Calculated properties

Crystal & Symmetry & Method & Remark & ΔH$_{f}$ [eV/atom] & measured \\
\hline
paraelectric Al$_{2}$BaO$_{4}$ & - & LDA & - & -3.42 & Al2BaO4 (P63): formation enthalpy = -3.444 eV/atom \\
trigonal AlInBaGe$_{2}$ & P3m1, trigonal & PBEsol & - & -0.36 & - \\
cubic AlCo$_{7}$ & Fm$\bar{3}$m, cubic & PBEsol & - & -0.07 & - \\
LuScV2O8 & I-4 & r²SCAN+D3(BJ)-ATM & - & -3.19 & - \\
orthorhombic SrSe$_{4}$ & Cmmm, orthorhombic & TM & - & -0.74 & - \\
tetragonal PbSn$_{2}$Si & I$\bar{4}$2d, tetragonal & HSE06 & - & 0.18 & - \\
rhombohedral Mg$_{4}$Se$_{3}$O$_{5}$ & R3, rhombohedral & PBEsol & - & -1.36 & - \\
orthorhombic AgLaMgSiGe & C222$_{1}$, orthorhombic & OFR2 & - & -0.53 & - \\
trigonal SnAlSe$_{3}$ & P$\bar{3}$1m, trigonal & PBEsol+D3(BJ) & - & -0.47 & - \\
BaMg2O3 & Immm & r2SCAN & - & -2.92 & - \\
Zr2SnS6 & C2/m & vdW-DF3-opt1 & - & -1.29 & - \\
trigonal Mg$_{2}$SrP$_{2}$ & P$\bar{3}$m1, trigonal & r2SCAN & - & -1.15 & - \\
tetragonal ZnRhLa$_{2}$C & P4/mmm, tetragonal & r²SCAN+D3(BJ)+SOC & - & -0.41 & - \\
CdMgSSe & Cm & r2SCAN & - & -1.18 & - \\
tetragonal Ga$_{2}$HgSe$_{4}$ & P$\bar{4}$2m, tetragonal & PBEsol & - & -0.47 & - \\
Ru2PtCu2Al3 & Cmm2 & r2SCAN & - & -0.37 & - \\
rhombohedral Al$_{3}$RhMg$_{2}$ & R$\bar{3}$m, rhombohedral & HSE06 & doubtful: it includes the strain energy of another functional's geometry & -0.51 & - \\
trigonal BaLi$_{2}$O$_{2}$ & P$\bar{3}$m1, trigonal & LDA & doubtful: it includes the strain energy of another functional's geometry & -2.25 & - \\
TaNb3Pd8 & C2/m & revTPSS & doubtful: it includes the strain energy of another functional's geometry & -0.45 & - \\
monoclinic Nb$_{5}$VN$_{3}$ & Cm, monoclinic & LDA & doubtful: it includes the strain energy of another functional's geometry & -1.19 & - \\
triclinic VCsOBr$_{3}$Cl & P1, triclinic & PBEsol & - & -1.54 & - \\
monoclinic SnCa$_{2}$GeSe$_{4}$ & P2/m, monoclinic & LDA & - & -1.16 & - \\
ScWN3 & R3c & SCAN & doubtful: it includes the strain energy of another functional's geometry & -1.09 & - \\
D022 Ni$_{3}$V & I4/mmm, tetragonal & BLYP & - & -0.24 & - \\